DFT results

compound	space group	system	functional	result
hexagonal In2 Ir1 Mg4 Ni1	P-6m2, #187	Al_Mg (next to 3 In, 3 Ir, 4 Mg and 1 Ni), dopant: Al, 25%	WC	density of states within about 0.4 eV of the Fermi energy 0.391 states/eV per atom
tetragonal Ga2 Nb1 Pt9	P4/mmm, #123	Si_Ga, 1 of 4 replaced	r2SCAN meta-GGA	density of states within about 0.4 eV of the Fermi energy 0.359 states/eV per atom
cubic P1 S8 V4	F-43m, #216	Cr_V, 1 of 8 replaced	DFT (PBEsol)	density of states within about 0.4 eV of the Fermi energy 0.566 states/eV per atom; spin polarisation in the vicinity of the Fermi level -0.83 %; cell spin magnetic moment 3.314 μB; maximum atom-resolved spin moment 0.619 μB
tetragonal Bi1 Pd6 Ta1	P4/mmm, #123	-	HSE06 hybrid DFT	density of states within about 0.4 eV of the Fermi energy 0.433 states/eV per atom
Ag2SnSb	P21/m	-	DFT-LDA	density of states within about 0.4 eV of the Fermi energy 0.370 states/eV per atom
rhombohedral Mo4 Nb2 W1	R3m, #160	vanadium replacing molybdenum (next to 4 Mo and 4 Nb), 1 of 16 replaced	DFT (PBEsol)	density of states within about 0.4 eV of the Fermi energy 0.541 states/eV per atom
orthorhombic Ga5 Ir6 Ni1	Immm, #71	-	HSE06 hybrid DFT	density of states within about 0.4 eV of the Fermi energy 0.128 states/eV per atom; spin polarisation in the vicinity of the Fermi level -1.17 %; maximum atom-resolved spin moment 1.326 μB
hexagonal Bi1 Se2 Ti1	P-6m2, #187	-	GAM	density of states within about 0.4 eV of the Fermi energy 0.394 states/eV per atom; spin polarisation in the vicinity of the Fermi level 21.98 %; maximum atom-resolved spin moment 0.736 μB